Relaxed structures from a DFT study of interstitial Fe in HfZrO4 (P21)

They can include metastable forms and reference structures, such as a clean host or a free molecule. Learned potentials proposed many of the starting structures, and made any amorphous part.

A periodic cell (FeHf16O64Zr16, charge +2), relaxed in r2SCAN with forces of up to 0.11 eV/Å left:
97
Lattice="-0.0046 0 10.5321 10.0993 0 5.2652 -0.0023 10.1551 5.266" pbc="T T T"
O 2.185 0.662 1.969
Zr 1.192 2.541 2.494
Zr 3.877 0.024 2.834
O 2.917 3.262 3.309
O 0.074 1.259 3.671
O 5.25 1.297 3.877
O 0.168 6.386 3.901
O 0.203 3.822 4.068
O 2.828 0.808 4.557
O 7.905 0.789 4.557
O 2.831 5.879 4.556
Hf 3.901 2.57 5.085
Hf 6.231 0.038 5.436
Hf 1.141 5.153 5.422
O 2.235 3.381 5.888
O 7.207 3.344 5.984
O 2.228 8.251 6.07
O 4.881 1.297 6.47
O 4.816 6.362 6.513
O 4.82 3.826 6.701
O 2.191 0.74 7.124
O 7.301 0.837 7.13
O 2.097 5.757 7.23
O 7.199 5.834 7.204
Zr 1.152 2.559 7.451
Zr 6.215 2.594 7.736
Zr 1.169 7.611 7.822
Zr 6.217 7.64 7.78
Zr 3.861 0.055 8.055
Zr 3.823 5.118 8.083
Zr 8.915 5.117 8.076
O 7.901 3.322 8.608
O 2.75 3.175 8.707
O 2.857 8.371 8.685
O 7.907 8.38 8.655
O 0.137 1.366 8.851
O 5.21 1.303 9.139
O 0.153 6.339 9.184
O 5.195 6.37 9.151
O 5.221 3.861 9.317
O 0.219 3.802 9.426
O 0.143 8.859 9.391
O 5.24 8.907 9.375
O 7.834 0.758 9.82
O 2.817 5.857 9.839
O 7.879 5.885 9.848
O 2.776 0.884 9.893
Fe 1.419 2.33 9.921
Hf 8.878 2.563 10.297
Hf 4.022 2.593 10.411
Hf 3.868 7.633 10.389
Hf 8.89 7.657 10.39
Hf 6.21 0.004 10.737
Hf 6.228 5.117 10.709
Hf 1.203 10.109 10.656
Hf 1.141 5.17 10.763
O 7.22 3.301 11.213
O 0.19 1.484 11.312
O 2.291 3.377 11.257
O 2.202 8.364 11.292
O 7.27 8.443 11.318
O 9.944 1.274 11.528
O 4.866 1.291 11.757
O 4.852 6.379 11.76
O 9.877 6.42 11.774
O 4.889 3.848 11.946
O 9.847 3.862 11.877
O 4.846 8.925 11.966
O 9.943 8.972 11.998
O 7.224 0.771 12.447
O 2.155 5.846 12.482
O 7.202 5.826 12.464
Zr 6.237 2.58 13.011
Zr 6.184 7.64 13.017
Zr 1.174 7.669 13.054
Zr 8.898 0.018 13.295
Zr 3.848 5.101 13.35
Zr 8.885 5.129 13.332
Zr 8.794 10.066 13.39
O 7.934 3.311 13.869
O 7.891 8.305 13.948
O 2.812 8.483 13.999
O 5.213 6.38 14.427
O 5.241 3.849 14.613
O 0.152 8.925 14.64
O 5.228 8.921 14.607
O 7.879 5.821 15.125
Hf 8.805 2.578 15.609
Hf 3.902 7.62 15.65
Hf 8.885 7.607 15.698
Hf 6.193 5.12 16.001
Hf 1.278 9.958 16.029
O 7.239 8.398 16.552
O 9.883 6.392 17.056
O 9.922 3.848 17.249
O 4.852 8.901 17.227
O 9.924 8.907 17.245

A periodic cell (FeHf16O64Zr16, charge +2, atomic moments summing to 1.9 μB), relaxed in r2SCAN with forces of up to 0.15 eV/Å left:
97
Lattice="-0.0046 0 10.5321 10.0993 0 5.2652 -0.0023 10.1551 5.266" pbc="T T T"
O 2.204 0.82 1.859
Zr 1.174 2.562 2.494
Zr 3.866 0.027 2.769
O 2.87 3.245 3.391
O 0.197 1.294 3.849
O 5.223 1.271 3.845
O 0.188 6.351 3.874
O 0.182 3.82 4.078
O 2.85 0.719 4.545
O 7.902 0.747 4.552
O 2.808 5.868 4.64
Hf 3.863 2.492 5.14
Hf 1.129 5.084 5.471
O 2.202 3.305 5.976
O 7.271 3.282 5.991
O 2.204 8.399 5.995
O 4.87 1.229 6.45
O 9.916 1.295 6.469
O 4.843 6.335 6.463
O 4.884 3.781 6.71
O 2.17 0.722 7.16
O 7.224 0.716 7.171
O 2.13 5.794 7.226
O 7.188 5.777 7.218
Zr 1.182 2.543 7.728
Zr 6.257 2.529 7.737
Zr 1.172 7.637 7.732
Zr 6.224 7.614 7.752
Zr 3.858 5.059 8.004
Zr 8.927 0.031 8.053
Zr 8.91 5.095 8.083
O 2.901 3.213 8.574
O 7.924 3.276 8.64
O 7.94 8.335 8.612
O 2.875 8.359 8.609
O 5.229 1.232 9.084
O 0.18 1.272 9.125
O 5.169 6.345 9.11
O 0.137 6.372 9.141
O 0.158 3.815 9.332
O 0.182 8.906 9.318
O 5.256 8.908 9.313
O 5.218 3.791 9.39
O 2.831 0.68 9.774
O 7.904 0.753 9.819
O 2.726 5.876 9.825
O 7.911 5.853 9.824
Hf 3.886 2.369 10.273
Hf 3.88 7.714 10.32
Hf 8.93 2.538 10.373
Hf 8.938 7.646 10.354
Hf 1.151 0.005 10.698
Hf 6.319 5.049 10.68
Hf 0.95 5.134 10.69
Hf 6.249 10.143 10.691
Hf 1.172 10.153 10.699
Fe 3.583 4.846 11.109
O 2.309 3.43 11.154
O 2.208 8.373 11.248
O 7.254 8.351 11.239
O 7.259 3.291 11.252
O 4.753 6.265 11.643
O 4.887 1.259 11.707
O 9.912 1.274 11.72
O 9.875 6.366 11.748
O 9.902 3.814 11.944
O 4.876 8.83 11.914
O 9.915 8.908 11.924
O 4.866 3.823 12.027
O 7.223 0.725 12.447
O 2.142 5.745 12.434
O 7.166 5.796 12.455
Zr 6.236 2.524 13.026
Zr 1.189 7.626 13.01
Zr 6.257 7.625 13.021
Zr 8.923 0.004 13.312
Zr 8.883 5.09 13.325
Zr 3.858 10.109 13.28
Zr 3.839 5.074 13.584
O 7.908 3.268 13.891
O 2.904 8.286 13.876
O 7.918 8.353 13.881
O 5.25 6.36 14.432
O 0.205 8.893 14.585
O 5.246 8.888 14.593
O 5.218 3.796 14.684
O 7.895 5.831 15.104
Hf 8.903 2.52 15.619
Hf 8.904 7.658 15.629
Hf 3.883 7.658 15.664
Hf 6.244 5.076 15.999
Hf 6.248 10.136 15.963
O 7.241 8.362 16.511
O 9.828 6.384 17.035
O 9.93 3.821 17.199
O 4.866 8.882 17.204
O 9.924 8.893 17.191

A periodic cell (FeHf16O64Zr16, charge +2, atomic moments summing to 3.8 μB), relaxed in r2SCAN with forces of up to 0.17 eV/Å left:
97
Lattice="-0.0046 0 10.5321 10.0993 0 5.2652 -0.0023 10.1551 5.266" pbc="T T T"
O 2.153 0.705 1.96
Zr 1.181 2.553 2.535
Zr 3.864 0.028 2.822
O 2.909 3.277 3.33
O 0.154 1.279 3.828
O 5.234 1.303 3.872
O 0.165 6.377 3.873
O 0.198 3.834 4.055
O 2.833 5.878 4.55
O 2.837 0.789 4.567
O 7.875 0.781 4.561
Hf 3.906 2.569 5.078
Hf 6.205 0.025 5.444
Hf 1.142 5.158 5.402
O 2.213 3.357 5.899
O 7.223 3.336 5.969
O 2.203 8.294 6.038
O 9.956 1.29 6.394
O 4.855 1.305 6.472
O 4.818 6.375 6.495
O 4.836 3.835 6.673
O 2.157 0.756 7.151
O 7.221 0.771 7.168
O 2.115 5.751 7.211
O 7.185 5.816 7.2
Zr 1.142 2.593 7.451
Zr 6.223 2.584 7.717
Zr 1.178 7.595 7.808
Zr 6.208 7.646 7.766
Zr 8.883 0.018 8.068
Zr 3.846 0.056 8.062
Zr 3.844 5.116 8.07
Zr 8.907 5.108 8.053
O 7.947 3.268 8.577
O 2.869 8.362 8.649
O 7.912 8.36 8.633
O 2.877 3.185 8.651
O 0.158 1.312 9.042
O 5.221 1.312 9.148
O 0.153 6.357 9.178
O 5.204 6.381 9.15
O 5.292 3.875 9.306
O 0.23 3.826 9.363
O 0.166 8.89 9.359
O 5.225 8.916 9.356
O 7.875 0.762 9.82
O 7.895 5.844 9.829
O 2.819 5.856 9.825
O 2.781 0.811 9.904
Fe 1.535 2.356 9.936
Hf 8.877 2.573 10.321
Hf 4.115 2.613 10.404
Hf 3.863 7.643 10.384
Hf 8.881 7.623 10.382
Hf 6.234 0.003 10.72
Hf 6.233 5.144 10.719
Hf 1.175 10.143 10.673
Hf 1.134 5.215 10.753
O 7.215 3.298 11.218
O 2.317 3.399 11.289
O 2.182 8.37 11.261
O 7.234 8.398 11.262
O 9.906 1.301 11.651
O 4.881 1.296 11.753
O 4.843 6.386 11.755
O 9.887 6.383 11.756
O 4.902 3.854 11.942
O 9.847 3.864 11.862
O 4.837 8.931 11.962
O 9.915 8.877 11.998
O 7.22 0.748 12.455
O 7.208 5.832 12.46
O 2.145 5.86 12.466
Zr 6.253 2.575 13.023
Zr 1.166 7.679 13.038
Zr 6.207 7.667 13.02
Zr 8.892 0.013 13.325
Zr 3.848 5.12 13.339
Zr 8.892 5.123 13.338
O 7.964 3.282 13.871
O 2.836 8.438 13.943
O 7.908 8.365 13.904
O 5.212 6.39 14.417
O 5.252 3.852 14.596
O 0.144 8.903 14.642
O 5.224 8.934 14.604
O 7.873 5.85 15.102
Hf 8.825 2.546 15.641
Hf 3.889 7.643 15.635
Hf 8.883 7.65 15.649
Hf 6.193 5.131 15.984
Hf 1.171 9.976 16.076
O 7.228 8.387 16.528
O 9.861 6.403 17.035
O 9.958 3.834 17.201
O 4.847 8.912 17.214
O 9.909 8.925 17.228

A periodic cell (FeHf16O64Zr16, charge +4, atomic moments summing to 1.9 μB), relaxed in r2SCAN with forces of up to 0.36 eV/Å left:
97
Lattice="-0.0046 0 10.5321 10.0993 0 5.2652 -0.0023 10.1551 5.266" pbc="T T T"
Zr 1.157 2.568 2.526
Zr 3.869 0.045 2.71
O 2.804 3.274 3.461
O 0.185 1.29 3.83
O 5.192 1.269 3.801
O 0.223 6.341 3.843
O 0.126 3.813 4.095
O 2.79 0.731 4.417
O 2.765 5.944 4.714
Hf 3.792 2.414 5.174
Hf 1.1 5.09 5.486
O 7.343 3.288 6.026
O 2.233 3.376 6.019
O 2.219 8.447 6.011
O 4.916 1.188 6.389
O 9.922 1.284 6.479
O 4.835 6.335 6.46
O 2.236 0.789 7.036
O 5.014 3.764 6.968
O 7.256 0.635 7.101
O 7.255 5.868 7.193
O 2.101 5.785 7.278
Zr 6.374 2.384 7.695
Zr 1.163 2.542 7.696
Zr 1.173 7.626 7.714
Zr 6.216 7.629 7.721
Zr 3.831 5.026 8.034
Zr 8.921 5.115 8.077
O 2.831 3.144 8.616
O 2.865 8.375 8.584
O 7.926 8.374 8.608
O 7.763 3.427 8.736
O 0.188 1.263 9.105
O 5.138 1.363 9.07
O 5.193 6.349 9.066
O 0.149 6.374 9.143
O 5.244 8.923 9.246
O 0.147 3.815 9.331
O 0.173 8.9 9.299
O 2.777 0.506 9.642
O 7.84 0.851 9.703
O 7.947 5.886 9.813
O 4.715 4.035 9.902
O 2.76 5.855 9.884
Hf 3.647 2.141 10.326
Hf 8.941 7.649 10.326
Hf 3.894 7.733 10.271
Hf 8.898 2.554 10.384
Hf 6.273 10.103 10.616
Hf 6.266 0.028 10.673
Hf 0.933 5.14 10.654
Hf 6.399 5.065 10.701
Hf 1.159 10.14 10.674
O 2.373 3.55 11.178
Fe 3.63 4.863 11.181
O 7.253 8.322 11.212
O 2.231 8.388 11.232
O 7.214 3.305 11.27
O 4.743 6.262 11.579
O 4.928 1.309 11.683
O 9.906 1.266 11.683
O 9.868 6.373 11.743
O 9.868 3.813 11.945
O 4.892 8.803 11.857
O 9.916 8.903 11.889
O 2.352 1.05 12.126
O 4.854 3.95 12.306
O 7.254 0.78 12.398
O 2.302 5.677 12.39
O 7.157 5.817 12.445
Zr 1.215 7.646 13.003
Zr 6.269 7.648 13.025
Zr 6.232 2.534 13.053
Zr 3.878 10.095 13.191
Zr 8.915 0.002 13.275
Zr 8.874 5.106 13.34
Zr 8.953 10.151 13.309
Zr 3.837 5.071 13.78
O 2.96 8.232 13.822
O 7.878 3.312 13.917
O 7.935 8.345 13.875
O 5.276 6.38 14.462
O 0.224 8.877 14.539
O 5.273 8.954 14.542
O 5.131 3.785 14.9
O 7.895 0.774 15.036
O 7.904 5.836 15.118
Hf 8.917 2.51 15.598
Hf 8.901 7.65 15.638
Hf 3.902 7.704 15.658
Hf 1.095 10.123 15.937
Hf 6.269 5.069 16.072
O 7.268 8.437 16.494
O 9.904 6.391 17.037
O 9.978 3.824 17.212
O 4.873 8.918 17.154
O 9.949 8.893 17.178

A periodic cell (FeHf16O64Zr16, charge +4, atomic moments summing to 3.8 μB), relaxed in r2SCAN with forces of up to 0.38 eV/Å left:
97
Lattice="-0.0046 0 10.5321 10.0993 0 5.2652 -0.0023 10.1551 5.266" pbc="T T T"
Zr 1.168 2.558 2.53
Zr 3.869 0.038 2.73
O 2.81 3.288 3.46
O 0.183 1.29 3.833
O 5.2 1.268 3.809
O 0.219 6.34 3.871
O 0.122 3.809 4.097
O 2.803 0.736 4.444
O 7.904 0.762 4.517
O 2.77 5.923 4.735
Hf 3.825 2.443 5.164
Hf 1.085 5.071 5.499
O 2.219 3.349 6.008
O 7.32 3.287 6.018
O 2.225 8.437 6.022
O 4.898 1.173 6.396
O 9.925 1.282 6.482
O 4.842 6.323 6.456
O 4.946 3.733 6.829
O 7.252 0.687 7.122
O 2.216 0.754 7.074
O 7.23 5.828 7.198
O 2.105 5.774 7.284
Zr 6.324 2.425 7.706
Zr 1.164 2.528 7.703
Zr 1.177 7.624 7.727
Zr 6.234 7.619 7.73
Zr 8.946 0.002 8.044
Zr 3.853 5.01 7.991
Zr 8.924 5.111 8.079
O 2.841 3.146 8.6
O 2.874 8.363 8.6
O 7.94 8.36 8.614
O 7.768 3.413 8.736
O 0.188 1.261 9.115
O 5.157 1.294 9.055
O 5.181 6.348 9.07
O 0.166 6.369 9.164
O 0.143 3.813 9.341
O 0.183 8.901 9.301
O 5.26 8.919 9.265
O 2.792 0.518 9.666
O 7.858 0.821 9.736
O 4.888 3.924 9.704
O 7.95 5.896 9.806
O 2.785 5.81 9.875
Hf 3.705 2.15 10.292
Hf 3.914 7.73 10.28
Hf 8.956 7.654 10.337
Hf 8.899 2.535 10.385
Hf 6.276 10.108 10.639
Hf 6.271 0.003 10.678
Hf 6.422 5.044 10.651
Hf 0.928 5.126 10.686
Hf 1.171 10.136 10.682
Fe 3.673 4.821 11.108
O 2.358 3.524 11.156
O 7.271 8.336 11.233
O 2.24 8.367 11.235
O 7.205 3.288 11.274
O 4.748 6.243 11.596
O 4.932 1.289 11.68
O 9.909 1.259 11.689
O 9.863 6.365 11.763
O 4.904 8.784 11.874
O 9.925 8.902 11.901
O 9.865 3.805 11.951
O 2.335 1.01 12.182
O 4.756 3.888 12.198
O 7.251 0.767 12.42
O 2.214 5.702 12.444
O 7.147 5.781 12.437
Zr 1.214 7.624 13.009
Zr 6.282 7.621 13.03
Zr 6.24 2.522 13.051
Zr 3.872 10.068 13.199
Zr 8.877 5.098 13.348
Zr 3.788 5.111 13.778
O 2.958 8.215 13.842
O 7.882 3.296 13.916
O 7.94 8.344 13.877
O 5.261 6.371 14.458
O 0.229 8.88 14.555
O 5.277 8.922 14.56
O 5.161 3.795 14.786
O 7.9 5.846 15.103
Hf 8.912 2.504 15.61
Hf 8.914 7.657 15.638
Hf 3.911 7.705 15.678
Hf 6.273 5.067 16.036
Hf 1.11 10.128 15.952
O 7.271 8.414 16.505
O 9.866 6.379 17.045
O 9.967 3.811 17.219
O 4.88 8.904 17.175
O 9.954 8.883 17.18
Zr 8.925 10.149 18.548

A periodic cell (FeHf16O64Zr16), relaxed in r2SCAN with forces of up to 0.15 eV/Å left:
97
Lattice="-0.0046 0 10.5321 10.0993 0 5.2652 -0.0023 10.1551 5.266" pbc="T T T"
O 2.174 0.779 1.901
Zr 1.177 2.57 2.47
Zr 3.868 0.051 2.781
O 2.889 3.225 3.38
O 0.21 1.277 3.856
O 5.238 1.28 3.86
O 0.177 6.349 3.876
O 0.213 3.82 4.065
O 2.868 0.719 4.576
O 7.907 0.736 4.563
O 2.815 5.866 4.629
Hf 3.881 2.522 5.138
Hf 1.175 0.004 5.437
Hf 1.155 5.081 5.472
O 2.184 3.272 5.964
O 7.263 3.28 5.96
O 2.202 8.379 5.994
O 4.876 1.254 6.463
O 9.92 1.286 6.461
O 4.843 6.363 6.503
O 4.853 3.806 6.663
O 2.162 0.718 7.179
O 7.235 0.677 7.174
O 2.141 5.767 7.224
O 7.19 5.776 7.208
Zr 1.175 2.542 7.721
Zr 6.268 2.53 7.694
Zr 1.191 7.606 7.749
Zr 6.217 7.625 7.744
Zr 8.937 0.01 8.063
Zr 8.898 5.085 8.09
Zr 3.868 5.036 8.171
O 2.915 3.201 8.572
O 8.016 3.199 8.577
O 7.941 8.326 8.607
O 2.878 8.392 8.605
O 5.245 1.231 9.106
O 0.18 1.268 9.123
O 0.101 6.358 9.117
O 5.208 6.376 9.146
O 5.444 3.715 9.215
O 0.172 3.808 9.309
O 0.183 8.885 9.34
O 5.254 8.916 9.314
O 2.841 0.737 9.818
O 7.918 0.725 9.835
O 7.881 5.821 9.819
O 2.672 5.997 9.794
Hf 3.943 2.537 10.282
Hf 3.871 7.711 10.337
Hf 8.93 2.54 10.355
Hf 8.92 7.612 10.356
Hf 1.177 0.002 10.701
Hf 6.227 0.002 10.693
Hf 6.179 5.044 10.662
Hf 0.999 5.113 10.681
Hf 6.24 10.146 10.7
O 7.26 3.27 11.234
O 2.25 3.391 11.19
Fe 3.506 4.914 11.153
O 7.242 8.341 11.228
O 2.204 8.385 11.263
O 4.872 1.285 11.719
O 9.908 1.275 11.727
O 4.763 6.339 11.697
O 9.88 6.351 11.739
O 9.9 3.811 11.932
O 4.87 8.879 11.932
O 9.922 8.886 11.945
O 4.863 3.819 11.961
O 7.151 5.783 12.443
O 7.208 0.706 12.457
O 2.123 5.775 12.461
Zr 6.233 2.538 13
Zr 1.183 7.627 13.012
Zr 6.228 7.616 13.003
Zr 8.918 0.002 13.322
Zr 8.861 5.083 13.306
Zr 3.854 10.146 13.334
Zr 3.852 5.059 13.523
O 7.932 3.235 13.87
O 2.888 8.319 13.896
O 7.913 8.328 13.872
O 5.253 6.363 14.456
O 5.255 3.793 14.641
O 0.189 8.89 14.605
O 5.237 8.885 14.603
O 7.881 5.806 15.101
Hf 8.914 2.526 15.615
Hf 8.891 7.632 15.624
Hf 3.883 7.639 15.671
Hf 6.203 5.091 16.005
O 7.229 8.355 16.502
O 9.837 6.377 17.023
O 9.905 3.818 17.181
O 4.861 8.905 17.204
O 9.915 8.893 17.201

A periodic cell (FeHf16O64Zr16, atomic moments summing to 2.1 μB), relaxed in r2SCAN with forces of up to 0.17 eV/Å left:
97
Lattice="-0.0046 0 10.5321 10.0993 0 5.2652 -0.0023 10.1551 5.266" pbc="T T T"
O 2.171 0.758 1.91
Zr 1.186 2.572 2.46
Zr 3.871 0.053 2.785
O 2.9 3.237 3.366
O 0.211 1.274 3.856
O 5.242 1.286 3.862
O 0.179 6.351 3.878
O 0.213 3.82 4.061
O 2.87 0.729 4.578
O 7.91 0.734 4.562
O 2.825 5.858 4.607
Hf 3.884 2.533 5.128
Hf 1.176 0.009 5.433
Hf 6.245 0.004 5.439
Hf 1.161 5.081 5.465
O 2.185 3.268 5.957
O 7.255 3.274 5.956
O 2.203 8.37 5.996
O 4.873 1.263 6.463
O 9.913 1.282 6.465
O 4.845 6.365 6.508
O 4.854 3.807 6.655
O 2.158 0.715 7.183
O 7.232 0.68 7.18
O 2.142 5.766 7.202
O 7.18 5.769 7.219
Zr 1.176 2.544 7.721
Zr 6.263 2.535 7.699
Zr 1.203 7.598 7.756
Zr 6.215 7.623 7.751
Zr 8.939 0.01 8.064
Zr 8.891 5.086 8.101
Zr 3.867 5.032 8.157
O 2.915 3.19 8.571
O 8.014 3.2 8.579
O 7.943 8.321 8.609
O 2.884 8.402 8.614
O 5.243 1.23 9.109
O 0.183 1.267 9.126
O 0.096 6.357 9.125
O 5.442 3.719 9.227
O 5.209 6.376 9.173
O 0.168 3.806 9.311
O 0.19 8.884 9.345
O 5.258 8.921 9.32
O 2.651 6.017 9.742
O 2.841 0.717 9.821
O 7.918 0.723 9.838
O 7.89 5.822 9.831
Hf 3.932 2.507 10.287
Hf 3.875 7.727 10.347
Hf 8.937 2.538 10.352
Hf 8.924 7.618 10.365
Hf 0.947 5.115 10.694
Hf 6.195 5.051 10.68
Fe 3.476 4.915 11.039
O 2.195 3.311 11.203
O 7.276 3.276 11.236
O 7.243 8.347 11.233
O 2.206 8.39 11.265
O 4.874 1.277 11.721
O 9.909 1.275 11.729
O 9.883 6.35 11.741
O 4.789 6.371 11.764
O 4.887 3.812 11.936
O 9.907 3.812 11.929
O 4.869 8.895 11.926
O 9.928 8.881 11.953
O 2.111 5.774 12.437
O 7.212 0.704 12.455
O 7.162 5.788 12.452
Zr 6.241 2.538 12.995
Zr 1.182 7.626 13.014
Zr 6.22 7.626 13.008
Zr 8.92 0 13.324
Zr 8.864 5.081 13.305
Zr 3.852 10.15 13.331
Zr 3.871 5.078 13.499
O 7.937 3.232 13.868
O 2.892 8.313 13.892
O 7.921 8.331 13.877
O 5.259 6.367 14.462
O 5.257 3.806 14.622
O 0.191 8.889 14.608
O 5.236 8.884 14.603
O 7.885 5.803 15.109
Hf 8.91 2.521 15.616
Hf 8.887 7.64 15.621
Hf 3.884 7.635 15.673
Hf 6.204 5.09 16.005
Hf 1.17 10.153 15.978
Hf 6.228 10.151 15.961
O 7.227 8.352 16.509
O 9.817 6.384 17.034
O 9.881 3.824 17.179
O 4.862 8.903 17.209
O 9.918 8.895 17.202

A periodic cell (FeHf16O64Zr16, charge -2), relaxed in r2SCAN with forces of up to 0.15 eV/Å left:
97
Lattice="-0.0046 0 10.5321 10.0993 0 5.2652 -0.0023 10.1551 5.266" pbc="T T T"
O 1.937 0.368 1.986
Zr 1.218 2.374 2.497
Zr 3.829 0.107 2.832
O 2.664 3.583 3.529
O 0.201 6.314 3.82
O 0.168 1.222 3.93
O 5.426 1.209 4.018
O 0.119 3.796 4.121
O 2.84 0.71 4.624
O 7.968 0.707 4.595
O 2.87 5.932 4.596
Hf 3.903 2.509 4.926
Hf 1.235 5.026 5.397
O 2.169 8.297 5.909
O 2.223 3.243 5.989
O 7.292 3.301 5.99
O 9.867 1.243 6.477
O 4.838 1.303 6.497
O 4.866 6.405 6.479
O 4.902 3.86 6.655
O 2.129 0.673 7.218
O 7.205 0.687 7.205
O 2.167 5.766 7.186
O 7.233 5.818 7.208
Zr 1.192 2.544 7.717
Zr 6.227 2.569 7.697
Zr 1.199 7.63 7.702
Zr 6.214 7.671 7.74
Zr 3.881 0.025 8.038
Zr 3.889 5.111 8.034
Zr 8.94 5.031 8.05
O 7.942 3.203 8.605
O 2.9 3.265 8.571
O 2.889 8.268 8.607
O 7.938 8.322 8.606
O 0.201 1.264 9.141
O 5.258 1.278 9.135
O 0.202 6.343 9.112
O 5.252 6.361 9.122
O 0.25 3.801 9.34
O 5.29 3.832 9.275
O 0.192 8.868 9.333
O 5.23 8.891 9.329
O 7.895 0.705 9.838
O 2.885 5.783 9.834
O 7.922 5.791 9.821
O 2.856 0.733 9.85
Hf 3.889 2.538 10.229
Hf 3.874 7.62 10.341
Hf 8.908 2.533 10.383
Hf 8.935 7.571 10.35
Hf 6.217 0.019 10.717
Hf 1.196 5.073 10.722
Hf 6.241 5.095 10.702
Hf 1.146 10.137 10.726
Hf 6.241 10.152 10.728
O 7.252 8.315 11.212
O 2.196 8.353 11.224
O 2.252 3.269 11.257
O 7.269 3.292 11.251
O 9.943 6.306 11.687
O 4.9 6.412 11.718
O 9.881 1.259 11.761
O 4.795 1.36 11.774
O 4.935 3.906 11.883
O 9.859 8.834 11.9
O 4.87 8.914 11.927
O 9.934 3.789 11.958
O 2.198 5.839 12.418
O 7.193 0.685 12.459
O 7.245 5.808 12.454
Fe 3.628 2.677 12.715
Zr 1.2 7.614 12.994
Zr 6.243 7.642 12.985
Zr 6.195 2.545 13.06
Zr 8.937 5.069 13.329
Zr 8.923 10.144 13.333
Zr 8.907 0.01 13.352
Zr 3.894 5.149 13.368
O 7.972 3.27 13.924
O 2.913 8.348 13.85
O 7.958 8.307 13.868
O 5.295 6.408 14.435
O 5.303 3.893 14.636
O 0.187 8.855 14.577
O 5.263 8.933 14.574
O 7.936 5.814 15.11
Hf 8.954 2.552 15.635
Hf 8.93 7.605 15.625
Hf 3.894 7.673 15.623
Hf 6.24 5.125 15.992
Hf 1.141 10.109 15.957
O 7.237 8.358 16.479
O 9.923 6.344 16.982
O 9.959 3.797 17.191
O 9.908 8.873 17.202
O 4.853 8.955 17.182

A periodic cell (FeHf16O64Zr16, charge -1, atomic moments summing to 1.1 μB), relaxed in r2SCAN with forces of up to 0.16 eV/Å left:
97
Lattice="-0.0046 0 10.5321 10.0993 0 5.2652 -0.0023 10.1551 5.266" pbc="T T T"
O 2.164 0.727 1.909
Zr 1.064 2.538 2.503
Zr 3.929 0.022 2.87
O 2.694 3.502 3.479
O 0.193 6.337 3.848
O 0.182 1.247 3.907
O 5.437 1.193 4.01
O 0.116 3.821 4.106
O 2.868 0.701 4.616
O 7.984 0.69 4.604
O 2.849 5.91 4.583
Hf 3.889 2.491 4.981
Hf 1.21 5.05 5.418
O 2.21 3.256 5.973
O 7.252 3.273 5.959
O 2.22 8.391 5.974
O 4.844 1.283 6.493
O 9.877 1.271 6.494
O 4.865 6.374 6.465
O 4.878 3.833 6.637
O 2.143 0.692 7.207
O 7.215 0.696 7.209
O 2.167 5.788 7.176
O 7.204 5.783 7.194
Zr 1.189 2.549 7.717
Zr 6.229 2.563 7.698
Zr 1.2 7.619 7.731
Zr 6.245 7.634 7.744
Zr 3.883 0.011 8.037
Zr 3.89 5.103 8.028
Zr 8.906 5.083 8.072
O 7.947 3.217 8.601
O 2.89 3.285 8.57
O 2.883 8.306 8.627
O 7.969 8.307 8.609
O 0.211 1.278 9.148
O 5.265 1.266 9.113
O 0.191 6.343 9.124
O 5.239 6.347 9.123
O 0.214 3.811 9.329
O 5.291 3.83 9.265
O 0.204 8.878 9.343
O 5.27 8.855 9.356
O 2.866 0.74 9.803
O 7.911 0.717 9.846
O 2.863 5.808 9.821
O 7.9 5.818 9.832
Hf 3.9 2.536 10.218
Hf 8.894 2.537 10.39
Hf 3.875 7.609 10.356
Hf 8.959 7.608 10.363
Hf 1.185 0.021 10.715
Hf 1.186 5.079 10.706
Hf 6.225 5.081 10.703
Hf 1.167 10.147 10.725
Hf 6.261 10.143 10.743
O 2.198 3.279 11.225
O 7.239 3.287 11.243
O 7.288 8.326 11.247
O 2.211 8.358 11.244
O 4.874 1.287 11.718
O 9.928 6.335 11.712
O 4.88 6.38 11.727
O 9.896 1.272 11.752
O 9.92 3.803 11.946
O 4.851 3.857 11.882
O 4.894 8.889 11.94
O 9.935 8.887 11.94
O 2.18 5.819 12.43
O 7.223 0.687 12.464
O 7.216 5.782 12.459
Fe 3.491 2.408 12.635
Zr 6.176 2.523 13.028
Zr 1.2 7.627 13.009
Zr 6.252 7.623 13
Zr 8.918 5.069 13.337
Zr 8.918 10.149 13.344
Zr 8.929 0.01 13.352
Zr 3.876 5.14 13.356
O 7.942 3.254 13.904
O 2.919 8.329 13.866
O 7.961 8.312 13.879
O 5.258 6.374 14.414
O 5.246 3.85 14.587
O 0.223 8.884 14.607
O 5.265 8.905 14.594
O 7.913 5.815 15.108
Hf 8.926 2.544 15.614
Hf 8.941 7.607 15.634
Hf 3.887 7.661 15.637
Hf 6.219 5.088 15.965
Hf 6.239 10.148 15.978
O 7.262 8.346 16.496
O 9.915 6.356 17.001
O 9.885 3.833 17.178
O 4.894 8.903 17.204
O 9.927 8.886 17.21
